Calculated properties

A (101)-oriented surface of Ir₄RuY₅ in P4/mmm (13.3 Å thin film) was studied in HSE (remark: doubtful: it includes the strain energy of another functional's geometry), where its specific surface energy equals 2.0 J m⁻².